DFT results

SnSb2S2Te2, nanosheet, strained +1% along both in-plane axes; revPBE (remark: doubtful: the k-points may have missed a band edge, or a crossing of bands); ionization potential: 5.10 eV
PbO, nanosheet, fixed SnO cell; r2SCAN meta-GGA; ionization potential: 5.13 eV
GeSb2Te4, sheet; RPBE; ionization potential: 4.64 eV
Sn2SSe, sheet; DFT (PBEsol); ionization potential: 4.29 eV
AgInI2, nanosheet, uniaxial ε = -1.6% along the shortest lattice translation; HSE06@PBE; ionization potential: 5.89 eV
LuNaAsCl, nanosheet; DFT (PBEsol) (remark: doubtful); ionization potential: 5.02 eV
HfSnSeS3, nanosheet; HSE06 hybrid DFT; ionization potential: 7.04 eV
Bi3SbSe2Te4, sheet; DFT (PBEsol) (remark: doubtful); ionization potential: 5.68 eV
GeS, sheet; vdW-DF2; ionization potential: 5.21 eV
TiSnS4, nanosheet, uniaxial ε = +3% along the shortest lattice translation; DFT (PBE); ionization potential: 6.48 eV
Bi4S3Te3, sheet, +1.6% biaxial strain in its plane; DFT (PBEsol); ionization potential: 5.60 eV
GeSb2S4, sheet, -2.4% uniaxial strain in its plane, at right angles to a shortest lattice vector; r2SCAN+rVV10 (remark: doubtful); ionization potential: 5.11 eV
InGaSSe, nanosheet, strained +1.5% along both in-plane axes; HSE06 hybrid DFT; ionization potential: 6.49 eV
SnO, nanosheet, strained -0.5% along both in-plane axes; HSE06 hybrid DFT; ionization potential: 5.93 eV
SnSSe, nanosheet; rev-vdW-DF2 (remark: doubtful); ionization potential: 6.79 eV
SnGeTe2, nanosheet, strained +4% along both in-plane axes; revPBE (remark: doubtful); ionization potential: 4.46 eV
Sb2STe2, nanosheet, strained +0.75% along both in-plane axes; DFT-LDA (remark: doubtful); ionization potential: 5.08 eV
NbSeI2, nanosheet, strained -1.2% along both in-plane axes; DFT (PBE); ionization potential: 5.20 eV
As2Se3, sheet; DFT (PBE); ionization potential: 5.19 eV
HfPtSe4, nanosheet; HSEsol; ionization potential: 6.06 eV
TiHf2S6, nanosheet; PW91; ionization potential: 6.12 eV
C, nanosheet, uniaxial ε = +3% along the shortest lattice translation; DFT (PBE); ionization potential: 4.54 eV
BiSb3Se4Te2, nanosheet, strained +0.8% along both in-plane axes; r2SCAN+rVV10; ionization potential: 5.87 eV
InGaS2, nanosheet, fixed InGaSe2 cell; DFT-LDA; ionization potential: 6.27 eV
ZrS2, sheet; DFT (PBE); ionization potential: 6.47 eV
Bi2SeTe2, sheet; HSE06 hybrid DFT; ionization potential: 5.89 eV
GeSc2Se2Te2, nanosheet; HSEsol (remark: doubtful); ionization potential: 6.14 eV
MoTe4Br, nanosheet, -1% in-plane uniaxial strain perpendicular to the shortest lattice vector; HSE06@PBE; ionization potential: 5.38 eV
BaSb2Te4, nanosheet, fixed PbSb2Te4 cell; DFT (PBEsol); ionization potential: 5.23 eV
WCrO6, nanosheet, strained +1% along both in-plane axes; DFT (PBEsol) (remark: doubtful); ionization potential: 8.99 eV
YTe2I2, sheet; r2SCAN meta-GGA; ionization potential: 5.81 eV
CoBr2, sheet; HSE06 hybrid DFT; ionization potential: 7.11 eV